Computed values

We ran r²SCAN on Sb diffusion by exchange with a vacancy in TiAlN2 in I41/amd (ordered-alloy cell, substitutional defect at N as a complex with a N monovacancy) and found that its net Bader charge of the Sb atom in the transition state is -1.53 e, its Sb magnetic moment at the saddle point is 0 Bohr magnetons, its relaxation volume ΔV_rel at the transition state is 28.8 Å^3, its nearest antimony-aluminum distance at the transition state is 2.34 Å, its nearest antimony-titanium distance at the transition state is 2.44 Å and its nearest antimony-nitrogen distance at the transition state is 2.84 Å.
When a vacancy of Ga next to a vacancy of Sb in zinc-blende GaSb in F-43m (charge 0, atom: Sb with 3 Ga at 2.63 to 2.65 Å, 2.3 Å from the defect) is calculated with r²SCAN, the ground-state partial charge on antimony from Bader analysis is -0.20 e and the change in Sb Bader charge relative to the perfect crystal is 0.11 e.